gaseous ZrHCl3, name: trichlorohydridozirconium | r2SCAN-D4//ωB97X-D3(BJ) (remark: not checked against measurements) | vertical ionization energy: 11.05 eV | adiabatic ionization energy (the cation is rearranged): 9.86 eV | vertical electron affinity: 0.92 eV | adiabatic electron affinity: 1.42 eV | anion vertical detachment energy: 1.87 eV
gaseous GeBr4, name: germanium tetrabromide | B2GP-PLYP-D3(BJ)//ωB97X-D3(BJ) | vertical ionization energy: 10.76 eV
gaseous PH2(NHtBu), name: (tert-butylamino)phosphine | ωB97M-V//ωB97X-D3(BJ) (remark: not checked against measurements) | vertical ionization energy: 8.96 eV | adiabatic ionization energy: 7.92 eV
gaseous OMCTS, name: octamethylcyclotetrasiloxane | B2GP-PLYP-D3(BJ)//ωB97X-D3(BJ) | vertical ionization energy: 9.85 eV | adiabatic ionization energy: 8.94 eV
gaseous EtCOOH, name: propionic acid | ωB97M-V//ωB97X-D3(BJ) | vertical ionization energy: 10.64 eV | adiabatic ionization energy: 10.25 eV
gaseous InBr3, name: indium tribromide | r2SCAN-D4//ωB97X-D3(BJ) (remark: not checked against measurements) | vertical ionization energy: 10.13 eV | adiabatic ionization energy: 10.01 eV | vertical electron affinity: 1.30 eV | adiabatic electron affinity: 2.53 eV | anion vertical detachment energy: 3.35 eV
gaseous Co(O2CH), name: (formato)cobalt | ωB97M-V//ωB97X-D3(BJ) (remark: not checked against measurements) | vertical ionization energy: 7.89 eV | adiabatic ionization energy: 7.66 eV | vertical electron affinity: 0.91 eV | adiabatic electron affinity (the anion is rearranged): 1.20 eV | anion vertical detachment energy (the anion is rearranged): 1.78 eV
gaseous IrCl2Br, name: bromodichloroiridium | PBE0-D3(BJ)//ωB97X-D3(BJ) (remark: not checked against measurements) | vertical ionization energy: 9.43 eV | vertical electron affinity: 3.08 eV